Zr2AuIn2 (P4_2/mmc) by r2SCAN => volume 23 Å³ per atom
Zr2Nb6Fe11 (P-6m2) by r2SCAN => volume 15 Å³ per atom
HgAlSiSb3 (P3m1) by r2SCAN+rVV10 => volume 29 Å³ per atom
HfMnSn2 (Cm) by r2SCAN => volume 20 Å³ per atom
ScRuGa2 (Fm-3m) by r2SCAN => volume 15 Å³ per atom
aluminium orthovanadate (F-43m) by HSE06 => volume 21 Å³ per atom
Nb5Se4 (I4/m) by r2SCAN+rVV10 => volume 19 Å³ per atom
caesium trifluoride (I4/mcm) by r2SCAN => volume 21 Å³ per atom
Au2Al3Si5 (Cmm2) by r2SCAN => volume 20 Å³ per atom
Zr2Te3F2 (C2/m) by r2SCAN+rVV10 => volume 26 Å³ per atom
TiReO4 (I4_1md) by r2SCAN => volume 11 Å³ per atom
BeTe4SeO10F4 (Pm) by HSE06+D3 => volume 14 Å³ per atom
Li5In2VS8 (P-42m) by HSE06 => volume 22 Å³ per atom
molybdenum(II) oxide (P4_1) by r2SCAN => volume 12 Å³ per atom
SnO2(N2O4) (P2_1) by r2SCAN+rVV10 => volume 13 Å³ per atom
Na4Li7Cu3SnTe9 (C222_1) by HSEsol => volume 25 Å³ per atom